Computed values

Task: estimate the r2SCAN result for ScMoB$_4$ (space group Immm, orthorhombic).
Answer: per-atom electron population of the occupied Sc(3d) states 2.0, mean energy of the filled scandium 3d states measured from the Fermi level -3.95 eV, per-atom electron population of the occupied Mo(4d) states 5.1, mean energy of the filled molybdenum 4d states measured from the Fermi level -3.73 eV, per-atom electron population of the occupied B(2p) states 2.5 and mean energy of the filled boron 2p states measured from the Fermi level -5.35 eV

Q: What does r²SCAN+rVV10 give for TaNbTe$_4$ (space group P1, triclinic)?
A: The per-atom electron population of the occupied Te(5p) states is 4.2 and the mean energy of the filled tellurium 5p states measured from the Fermi level is -3.12 eV.